| crystal | system | method | remark | harmonic wavenumber of the band's lowest mode [cm-1] | harmonic wavenumber of the band's highest mode [cm-1] |
|---|---|---|---|---|---|
| α-cristobalite SiO2(101) with a single-silanol density of 4.9 nm⁻² | band of the bend of OH bonded to Si (the highest in wavenumber of 3 such; 2 modes per cell) at the reacting site after the step Ge-O-H* + HfCl4 → Ge-O-HfCl3* + HCl (earlier: GeCl4 binds at O-H and loses Cl as HCl, then H2O replaces the grafted group's Cl with OH, releasing HCl (three times)), in-plane cell area of 1.6 nm² | r2SCAN+rVV10 | such values missed their lab check in r2SCAN+rVV10; the product may have lower forms | 1030 | 1047 |